At the HSE06 level, Si substituting for Ge in Sc₄Ge₃ in I4̄3d (1 out of 12) (remark: doubtful: the average over energy may be far from the value at the Fermi level itself, and can even change the other way) shows an average DOS within approximately ±0.4 eV of the Fermi level of 0.392 states/eV per atom.

According to r2SCAN, FeCoNi₂Pt₄ in I4/mmm has an average DOS within approximately ±0.4 eV of the Fermi level of 0.701 states/eV per atom, an electron spin polarization in an energy window around EF of -55.82 %, an arithmetic mean of the Voigt and Reuss shear moduli of 74.78 GPa, a Hill-averaged Young's modulus of 202.4 GPa, a largest atomic spin magnetic moment of 3.449 μ_B and a Hill-averaged Poisson ratio of 0.353.

At the r2SCAN level, Mo substituting for Al in B20 PtAl (1 out of 16) shows an average DOS within approximately ±0.4 eV of the Fermi level of 0.249 states/eV per atom, an electron spin polarization in an energy window around EF of 30.70 % and a largest atomic spin magnetic moment of 1.236 μ_B.

At the r2SCAN level, Mg₂Hf₂ZnCd₃ in Fmmm shows an average DOS within approximately ±0.4 eV of the Fermi level of 0.395 states/eV per atom and an alloy formation enthalpy from the P4/mmm parent compounds MgHfZn₂ and MgHfCd₂ of 23.73 meV/atom.

At the optB86b-vdW level, Mn₄FeNi₁₅ in P4/mmm shows an average DOS within approximately ±0.4 eV of the Fermi level of 1.021 states/eV per atom, an electron spin polarization in an energy window around EF of 5.38 % and a largest atomic spin magnetic moment of 3.132 μ_B.

At the PBEsol level, Zr₅CSb₃ in P6₃/mcm shows an average DOS within approximately ±0.4 eV of the Fermi level of 0.535 states/eV per atom.

According to PBEsol, neutral antisite vanadium on the Fe sublattice in VFeSb in P6₃/mmc (supercell of 36 atoms) (remark: doubtful) has an average DOS within approximately ±0.4 eV of the Fermi level of 1.317 states/eV per atom, an electron spin polarization in an energy window around EF of 2.37 %, a net spin magnetization integrated over the cell of 3.789 μ_B and a largest atomic spin magnetic moment of 0.766 μ_B.

At the vdW-DF-cx level, IrRh₂Al₈ in P1 shows an average DOS within approximately ±0.4 eV of the Fermi level of 0.338 states/eV per atom.